LAK on r2SCAN geometries run on InGaZnO₄ (amorphous, low density, 5.24 g/cm³), Ga atom (with a share of the trapped electrons; neighbours O at 1.88, 1.90 and 1.91 Å; nearest metal Ga at 2.56 Å; 1.63 Å from the defect) at an O vacancy with one H 2.8 Å away (charge -1; as H on metal; the missing O was bonded to 2 Ga and 2 Zn; the metals nearest to the vacant site are Ga at 1.5 Å, Ga at 1.6 Å, Zn at 2.5 Å, Zn at 2.8 Å and Ga at 3.6 Å) (remark: such values missed their lab check; a learned potential made the glass; metals trap two of the electrons, and in HSE06 such forms are almost never as stable as charge +1) finished: ⁷¹Ga quadrupolar coupling constant C_Q = 17.7 MHz, quadrupole asymmetry parameter η = 0.36
HSE06 on r2SCAN geometries run on amorphous In-Ga oxide (In:Ga = 1:5), Ga atom (neighbours O at 1.80, 1.83, 1.86 and 2.05 Å; nearest metal In at 3.02 Å; 2.29 Å from the defect) at an O vacancy (charge +2; the missing O was bonded to 1 In and 2 Ga; nearest metals Ga at 1.7 Å, Ga at 2.3 Å, In at 2.5 Å, Ga at 3.0 Å and Ga at 3.2 Å) (remark: such values missed their lab check; a learned potential made the glass) finished: ⁷¹Ga quadrupolar coupling constant C_Q = 29.8 MHz, quadrupole asymmetry parameter η = 0.69